Calculated properties

crystal	space group	case	functional	remark	result
Pb5TeS4	R-3m	-	r²SCAN+rVV10	-	E_f -0.62 eV atom⁻¹
Cu₃InO₆	R3̄m	-	r2SCAN	-	net spin moment 0.00 μB per atom
Hf₂Co₂Ga	P4/mbm	-	r2SCAN	-	mean formation energy of a set of vacancies 1.27 eV
orthorhombic ZnSiN2	Pna21	-	an optimally tuned hybrid (PBE-based)	-	tuned SR EXX fraction 26.0 %; Wannier spread Ω of the orbital used for tuning 1.36 Å²
OsIn₃₂As₇P₂₄	P2	-	r²SCAN+rVV10	the magnetic order is undecided	net spin moment 0.02 μB per atom
HfNbB₂(001) slab	Amm2	slab: large	r2SCAN	-	DFT-r2SCAN adsorption energy of atomic oxygen -2.212 eV
Mn₂Pd₃	Cmmm	-	r2SCAN	-	E_f -0.48 eV atom⁻¹
Hf₃ZrN₂(101̄) slab	C2/m	-	r2SCAN	-	surface formation energy 1.77 J/m²